a Ge dangling bond (backed by two Ge and one Si) with B in place of the Ge near the interface of SiO2 on relaxed Si0.25Ge0.75(001) (d_int = 0.5 Å (in Si₀.₂₅Ge₀.₇₅, from interface #2)) was studied in DFT (r2SCAN) (remark: one site in one model; the same calculation in HSE06 missed its lab check), where its thermodynamic charge transition level ε(0/-1) referenced to the Si₀.₂₅Ge₀.₇₅ valence band maximum equals 0.18 eV.